First-principles data

Task: estimate the GGA-PBEsol result for ScRh2PtB (scandium rhodium platinum boride) (P4/mmm).
Answer: elastic constant C33 439.2 GPa, elastic constant C44 63.35 GPa, Poisson's ratio (Hill average) 0.311, longitudinal speed of sound in a polycrystal 5.602 km/s, transverse speed of sound in a polycrystal 2.933 km/s and elastic Debye temperature 406.8 K

Q: What does PBEsol on HSE06 bands with spin–orbit coupling give for SrAsH (R3m)?
A: The electron mobility at 300 K (mean over directions) is 64.64 cm²/(V s), the electron mobility at 300 K (in the basal plane) is 60.66 cm²/(V s), the electron mobility at 300 K (along c) is 72.61 cm²/(V s), the hole mobility at 300 K (mean over directions) is 111.2 cm²/(V s), the hole mobility at 300 K (in the basal plane) is 126.4 cm²/(V s) and the hole mobility at 300 K (along c) is 80.60 cm²/(V s).

Q: What does SCAN0 give for GaAlN2 (P4/mmm)?
A: The calculated smallest direct gap is 4.735 eV.

Q: What does LAK give for the Mg-Sc-In compound MgSc2In (P4/mmm) (remark: doubtful: it includes the strain energy of another functional's geometry)?
A: The formation energy is -0.32 eV per atom.

Task: estimate the AM05 result for half-Heusler TiPdGe (remark: without LO-TO splitting).
Answer: highest zone-center phonon frequency 249 cm⁻¹

Task: estimate the SevenNet-0 (machine-learned potential) result for HfGe2 (P6222).
Answer: lowest optical phonon at the zone centre (negative if imaginary) 63.63 cm⁻¹

Task: estimate the AM05 result for Ba2SrBr6 (barium strontium bromide) (P-62m).
Answer: mean electron effective mass 0.52 electron masses

Q: What does MACE-MPA-0 (machine-learned potential) give for Heusler Co2FeSi (-3.6% axial strain in the [001] direction)?
A: The lowest optical phonon at the zone centre (negative if imaginary) is 193.8 cm⁻¹.

Q: What does revM06 give for ordered Ga0.25Al0.75As0.25Sb0.75 (P3m1) (+1.2% axial strain in the [0001] direction)?
A: The volume is 27.4 Å³ per atom.

Q: What does GGA-PBEsol give for In2Al4P3As3 (P3m1) (-2% (0001) biaxial strain)?
A: The calculated band gap is 0.42 eV.

Task: estimate the GGA-PBEsol result for YNi2B2C (I4/mmm) (-1.2% (100) biaxial strain).
Answer: electron-phonon coupling constant λ 0.484 and electrons' mean free path at 300 K 4.918 nm

Task: estimate the r²SCAN result for Li2PtIn (F-43m).
Answer: formation energy -0.63 eV per atom

Task: estimate the vdW-DF3-opt1 result for Ag2HfCl6 (silver hafnium chloride) (R-3).
Answer: mean electron effective mass 1.29 electron masses

Task: estimate the GGA-PBEsol result for Ag2LiRhH6 (silver lithium rhodium hydride) (Fm-3m).
Answer: bulk modulus 81 GPa

Task: estimate the GGA-PBEsol result for Zn3In2O6 (R3m) (+1.5% biaxial strain in the (0001) plane).
Answer: volume 12.9 Å³ per atom

Q: What does GGA-PBEsol give for Ga3P2As (Pmm2) (constrained to the In3P2As lattice)?
A: The calculated band gap is 0.00 eV.